crystal	case	theory	remark	result
dissociation of adsorbed OH into adsorbed H and O on N/Ti-terminated TiN(100)	-	rev-vdW-DF2	-	r(O···H) of the scissile bond in the transition structure 1.34 angstrom; absolute value of the transition-state imaginary frequency, frozen slab 1243 1/cm; net Bader charge of the adsorbate at the transition state -0.55 e; ZPE correction to E$_{a}$,fwd -0.09 eV
CH$_{2}$CCHC(CH$_{2}$)OH* dissociation into CH$_{2}$CCHC(CH$_{2}$)O* + H* on ScSi(010) (Sc/Si termination, c < a < b setting)	-	rev-vdW-DF2	-	r(O···H) of the scissile bond in the transition structure 1.26 angstrom; absolute value of the transition-state imaginary frequency, frozen slab 1211 1/cm; net Bader charge of the adsorbate at the transition state -1.67 e; ZPE correction to E$_{a}$,fwd -0.16 eV
the reaction COOH* → CO2* + H* on Al/Ir-terminated IrAl(110)	-	rev-vdW-DF2	-	r(O···H) of the scissile bond in the transition structure 1.41 angstrom; absolute value of the transition-state imaginary frequency, frozen slab 1199 1/cm; net Bader charge of the adsorbate at the transition state -0.86 e; ZPE correction to E$_{a}$,fwd -0.21 eV
dissociation of adsorbed Mo(OH)Cl$_{4}$ into adsorbed MoOCl$_{4}$ and H on Mo(110)	-	rev-vdW-DF2	further bonds break past the saddle	r(O···H) of the scissile bond in the transition structure 1.30 angstrom; absolute value of the transition-state imaginary frequency, frozen slab 1472 1/cm; net Bader charge of the adsorbate at the transition state -2.03 e; ZPE correction to E$_{a}$,fwd -0.20 eV
H$_{2}$O(a) + F(a) → HF(a) + OH(a) on tetragonal WSi$_{2}$(112) (Si-terminated)	-	rev-vdW-DF2	the surface itself rearranges	r(O···H) of the scissile bond in the transition structure 1.22 angstrom; d(H–F) at the transition state for the incipient bond 1.16 angstrom; absolute value of the transition-state imaginary frequency, frozen slab 250 1/cm; net Bader charge of the adsorbate at the transition state -0.88 e; ZPE correction to E$_{a}$,fwd -0.07 eV
step H$_{2}$O* + Cl* → HCl* + OH* on the Ni-terminated δ-Ni$_{2}$Si(100) surface (axis setting b < a < c)	-	rev-vdW-DF2	-	r(O···H) of the scissile bond in the transition structure 1.40 angstrom; d(H–Cl) at the transition state for the incipient bond 1.46 angstrom; absolute value of the transition-state imaginary frequency, frozen slab 307 1/cm; net Bader charge of the adsorbate at the transition state -0.67 e; ZPE correction to E$_{a}$,fwd -0.13 eV
H$_{2}$O(ad) + O(ad) → 2 OH(ad) on TaSi$_{2}$(10$\bar{1}$2) (Si termination)	-	rev-vdW-DF2	-	r(O···H) of the scissile bond in the transition structure 1.19 angstrom; d(H–O) at the transition state for the incipient bond 1.25 angstrom; absolute value of the transition-state imaginary frequency, frozen slab 617 1/cm; net Bader charge of the adsorbate at the transition state -1.46 e; ZPE correction to E$_{a}$,fwd -0.09 eV
dissociation of adsorbed CCOH into adsorbed CCO and H on Cu(111)	-	rev-vdW-DF2	-	r(O···H) of the scissile bond in the transition structure 1.32 angstrom; absolute value of the transition-state imaginary frequency, frozen slab 1439 1/cm; net Bader charge of the adsorbate at the transition state -0.64 e; ZPE correction to E$_{a}$,fwd -0.20 eV
adsorbed H$_{2}$O + adsorbed Cl → adsorbed HCl + adsorbed OH on Si-terminated Mo$_{3}$Si(110)	-	rev-vdW-DF2	-	r(O···H) of the scissile bond in the transition structure 3.56 angstrom; d(H–Cl) at the transition state for the incipient bond 1.31 angstrom; absolute value of the transition-state imaginary frequency, frozen slab 124 1/cm; net Bader charge of the adsorbate at the transition state -0.81 e; ZPE correction to E$_{a}$,fwd -0.13 eV
dissociation of adsorbed CH$_{2}$OH into adsorbed HCHO and H on Ni(111)	-	rev-vdW-DF2	-	r(O···H) of the scissile bond in the transition structure 1.39 angstrom; absolute value of the transition-state imaginary frequency, frozen slab 1187 1/cm; net Bader charge of the adsorbate at the transition state -0.39 e; ZPE correction to E$_{a}$,fwd -0.23 eV
surface reaction H$_{2}$O(ads) + Cl(ads) → HCl(ads) + OH(ads) on Al/Ni-terminated NiAl(110)	-	rev-vdW-DF2	-	r(O···H) of the scissile bond in the transition structure 2.36 angstrom; d(H–Cl) at the transition state for the incipient bond 1.30 angstrom; absolute value of the transition-state imaginary frequency, frozen slab 229 1/cm; net Bader charge of the adsorbate at the transition state -0.85 e; ZPE correction to E$_{a}$,fwd -0.12 eV
the reaction H2O* → OH* + H* on Ru(10-15) precovered with 8.9 O per nm²	1.35 nm² cell	rev-vdW-DF2	the layer rearranges into a higher form than its reference, and a lower one may exist; the search may have missed a lower arrangement of the layer	r(O···H) of the scissile bond in the transition structure 1.53 angstrom; absolute value of the transition-state imaginary frequency, frozen slab 935 1/cm; net Bader charge of the adsorbate at the transition state -0.31 e; ZPE correction to E$_{a}$,fwd -0.23 eV
dissociation of adsorbed H$_{2}$O into adsorbed OH and H on Co(0001)	-	rev-vdW-DF2	-	r(O···H) of the scissile bond in the transition structure 1.33 angstrom; absolute value of the transition-state imaginary frequency, frozen slab 1299 1/cm; net Bader charge of the adsorbate at the transition state -0.37 e; ZPE correction to E$_{a}$,fwd -0.20 eV
the reaction Me-amd* + CH3CH2OH* → HMe-amd* + CH3CH2O* on Ir(111)	HMe-amd: N,N'-dimethylacetamidine, Me-amd: N,N'-dimethylacetamidinate	rev-vdW-DF2	-	r(O···H) of the scissile bond in the transition structure 1.29 angstrom; d(N–H) at the transition state for the incipient bond 1.21 angstrom; absolute value of the transition-state imaginary frequency, frozen slab 486 1/cm; net Bader charge of the adsorbate at the transition state -0.23 e; ZPE correction to E$_{a}$,fwd -0.09 eV
dissociation of adsorbed CH$_{2}$C(CH)OH into adsorbed CH$_{2}$C(CH)O and H on Rh(111)	-	rev-vdW-DF2	-	r(O···H) of the scissile bond in the transition structure 1.44 angstrom; absolute value of the transition-state imaginary frequency, frozen slab 1156 1/cm; net Bader charge of the adsorbate at the transition state -0.43 e; ZPE correction to E$_{a}$,fwd -0.20 eV
adsorbed H$_{2}$O + adsorbed I → adsorbed HI + adsorbed OH on Si-terminated NbSi$_{2}$(10$\bar{1}$2)	-	rev-vdW-DF2	-	r(O···H) of the scissile bond in the transition structure 1.39 angstrom; d(H–I) at the transition state for the incipient bond 1.80 angstrom; absolute value of the transition-state imaginary frequency, frozen slab 427 1/cm; net Bader charge of the adsorbate at the transition state -0.67 e; ZPE correction to E$_{a}$,fwd -0.15 eV